DFT results

Formula & Symmetry & Functional & Density [g/cm³] & Energy above competing phases [meV/atom] & Cohesive energy [eV/atom] \\
\hline
Ag2TaSbO6 & Imma & r²SCAN+rVV10 & 7.41 & 37 & 5.15 \\